Ga3O3(PO4) [R3m], holes by HSE06 with spin–orbit coupling -> S (300 K, doping 1e+18 cm⁻³) 750 μV K⁻¹, S (300 K, doping 1e+19 cm⁻³) 552 μV K⁻¹, S (300 K, doping 1e+20 cm⁻³) 354 μV K⁻¹, S (300 K, doping 1e+21 cm⁻³) 164 μV K⁻¹
stannite CuZn2InS4 [I-42m], at 300 K by r2SCAN -> lattice thermal conductivity κ_L in the a direction 14 W m⁻¹ K⁻¹, κ_L,b 14 W m⁻¹ K⁻¹, κ_L,c 13 W m⁻¹ K⁻¹
CaTi2F10 [C2, No. 5] by r2SCAN (remark: signs depend on the cell's orientation) -> d16 (SHG) 0.18 pm/V, d22 (SHG) -0.18 pm/V, d14 (SHG) -0.06 pm/V, d23 (SHG) 0.03 pm/V
dichromium pentoxide (Cr2O5) [Pmmn, No. 59] by r2SCAN+U+rVV10 -> average vibrational frequency of the chromium atoms 391 1/cm, average vibrational frequency of the oxygen atoms 461 1/cm
lithium peroxide (Li2O2) [C2/m, No. 12] by r2SCAN -> square root of the a-axis mean-square displacement of Li at 298 K 0.107 Å, u_rms(Li) along b at 298 K 0.113 Å, rms displacement of Li along c at 298 K 0.103 Å, square root of the a-axis mean-square displacement of O at 298 K 0.092 Å, u_rms(O) along b at 298 K 0.108 Å, rms displacement of O along c at 298 K 0.083 Å
K5AuO2Te [P4/mmm, No. 123] by r2SCAN+rVV10 -> phonon contribution to the Helmholtz free energy (T = 50 K) 29 meV/atom, phonon contribution to the Helmholtz free energy (T = 100 K) 23 meV/atom, phonon contribution to the Helmholtz free energy (T = 200 K) -1 meV/atom, phonon contribution to the Helmholtz free energy (T = 298 K) -36 meV/atom, phonon contribution to the Helmholtz free energy (T = 600 K) -187 meV/atom, phonon contribution to the Helmholtz free energy (T = 1000 K) -445 meV/atom
Mg2Cd3TeS4 [I-4m2, No. 119], n-type carriers by r2SCAN with spin–orbit coupling -> S (300 K, doping 1e+18 cm⁻³) -285 μV K⁻¹, S (300 K, doping 1e+19 cm⁻³) -115 μV K⁻¹, S (300 K, doping 1e+20 cm⁻³) -32 μV K⁻¹
K3VO2(SO4)2 [P21, No. 4] by r2SCAN -> ε(0) 5.7
SrScS2F [P4/mmm, No. 123] by r2SCAN -> electronic part of the relative permittivity (ε_el) 5.20, phonon contribution to the static permittivity 24.7, refractive index 2.28, optical birefringence 0.432, normal-incidence reflectivity from ε_∞ 0.152, electronic polarizability volume 14.4 Å³ per formula unit
MgZnSeS [P3m1, No. 156], n-type carriers by r2SCAN with spin–orbit coupling -> S (600 K, doping 1e+18 cm⁻³) -368 μV K⁻¹, S (600 K, doping 1e+19 cm⁻³) -182 μV K⁻¹, S (600 K, doping 1e+20 cm⁻³) -57 μV K⁻¹
wurtz-stannite Cu2MnSiS4, 300 K by r2SCAN -> phonon thermal conductivity (κ_ph) 4.5 W m⁻¹ K⁻¹, isotopically pure κ_ph 4.6 W m⁻¹ K⁻¹, κ_ph with boundary scattering for 100 nm grains 2.1 W m⁻¹ K⁻¹, lattice heat diffusivity 2.3 mm²/s, volumetric specific heat at constant volume 1.98 MJ/(m³ K), heat-capacity-weighted anharmonic phonon linewidth as a percentage of frequency 2.6
ordered MoSe1.5S0.5 [P3m1, No. 156] by r2SCAN+rVV10 -> phonon contribution to the Helmholtz free energy (T = 50 K) 42 meV/atom, phonon contribution to the Helmholtz free energy (T = 100 K) 40 meV/atom, phonon contribution to the Helmholtz free energy (T = 200 K) 26 meV/atom, phonon contribution to the Helmholtz free energy (T = 298 K) 3 meV/atom, phonon contribution to the Helmholtz free energy (T = 600 K) -109 meV/atom, phonon contribution to the Helmholtz free energy (T = 1000 K) -316 meV/atom
antiperovskite lithium oxybromide by r2SCAN -> upper limit of the phonon spectrum 591 1/cm, ω_LO,max at Γ 591 1/cm, phonon band center 294 1/cm, Debye temperature θ_D from the average phonon frequency 565 K, widest phononic band gap 36 1/cm, zero-point energy 54.7 meV/atom
HfGeTe4 [Cmc21, No. 36], n-type carriers by HSE06 with spin–orbit coupling -> (PF/τ)_max (300 K) 8.1 ×10¹⁰ W/(m K² s), (PF/τ)_max (600 K) 20 ×10¹⁰ W/(m K² s), (PF/τ)_max (900 K) 30 ×10¹⁰ W/(m K² s)
MgCd2Se3 [Imm2, No. 44], 300 K by r2SCAN+rVV10 -> phonon thermal conductivity (κ_ph) 5.0 W m⁻¹ K⁻¹, isotopically pure κ_ph 5.1 W m⁻¹ K⁻¹, κ_ph with boundary scattering for 100 nm grains 2.5 W m⁻¹ K⁻¹, lattice heat diffusivity 3.5 mm²/s, volumetric specific heat at constant volume 1.43 MJ/(m³ K), heat-capacity-weighted anharmonic phonon linewidth as a percentage of frequency 1.8
SrTiO3 [P21/m] by r2SCAN -> largest ω_LO among the polar modes 904 1/cm
CaCr2Se4 [P2/m, No. 10], 600 K by r2SCAN -> phonon thermal conductivity (κ_ph) 3.3 W m⁻¹ K⁻¹, isotopically pure κ_ph 3.4 W m⁻¹ K⁻¹, κ_ph with boundary scattering for 100 nm grains 2.8 W m⁻¹ K⁻¹, lattice heat diffusivity 1.9 mm²/s, volumetric specific heat at constant volume 1.78 MJ/(m³ K), heat-capacity-weighted anharmonic phonon linewidth as a percentage of frequency 2.3
Bi3TiSbO9 [P21] by r2SCAN -> distance between the nearest titanium and oxygen atoms 1.74 Å, distance between the nearest antimony and oxygen atoms 1.92 Å, distance between the nearest bismuth and oxygen atoms 2.19 Å
CaAgF4 [I4/mcm] by r2SCAN -> single-axis rms displacement u_rms (Ag, 298 K) 0.088 Å, single-axis rms displacement u_rms (Ca, 298 K) 0.086 Å, single-axis rms displacement u_rms (F, 298 K) 0.109 Å
TiSnO3 [P21/m, No. 11], holes in the valence band by r2SCAN with spin–orbit coupling -> S (300 K, doping 1e+18 cm⁻³) 575 μV K⁻¹, S (300 K, doping 1e+19 cm⁻³) 378 μV K⁻¹, S (300 K, doping 1e+20 cm⁻³) 187 μV K⁻¹, S (300 K, doping 1e+21 cm⁻³) 53 μV K⁻¹
CuIn3Se5 [P1, No. 1] by r2SCAN+rVV10 and r2SCAN (remark: signs depend on the cell's orientation) -> piezoelectric constant e31 0.09 C m⁻², piezoelectric constant e32 0.07 C m⁻², piezoelectric constant e33 -0.02 C m⁻², piezoelectric constant e34 0.06 C m⁻², piezoelectric constant e35 -0.11 C m⁻², piezoelectric constant e36 0.19 C m⁻²
scandium(III) telluride (Sc2Te3) [P21/m, No. 11] by r2SCAN+rVV10 -> average vibrational frequency of the scandium atoms 188 1/cm, average vibrational frequency of the tellurium atoms 101 1/cm
WTeSe [P-6m2, No. 187], 600 K by r2SCAN+rVV10 -> cubic anharmonicity of the forces at classical thermal amplitudes as a percentage of the harmonic term 19, percentage share of four-phonon interactions in the scattering of heat-conducting phonons 7, wave-like tunneling share of κ_L in percent 0.00
ferroelectric tin thiohypodiphosphate by r2SCAN -> powder d_eff 13.2 pm/V, maximum second-order NLO coefficient d for co-polarized fundamental and SH waves 21.7 pm/V, Miller's delta 0.079 pm/V